RuCoFeGe in P3m1, #156 (P3m1 atomic arrangement with 67% mixed pairs) was studied in LDA, where its N(E) within ~0.4 eV of E_F equals 1.033 states/eV per atom, its electron spin polarization in an energy window around E_F equals -43.38 % and its maximum site-projected spin moment equals 2.728 Bohr magnetons. Within MACE-MPA-0 (machine-learned potential), Co3PdSc4 in R-3m, #166 is found to have a lowest zone-center optical phonon frequency (negative if imaginary) of 109.5 cm⁻¹.